Simulation summary

Crystal, System, Theory, Remark, C IAO charge (ground state) [e]
SiO2 on 4H-SiC(11-20), C atom (bonded to 4 Si at 1.86 to 1.90 Å; 3.2 Å from the defect's centre; 6.8 Å into the 4H-SiC from the other interface) at Si on C's site (charge 0; 6.8 Å into the 4H-SiC from the interface) in a stack, HSE06 hybrid DFT, one small model of the interface, -1.04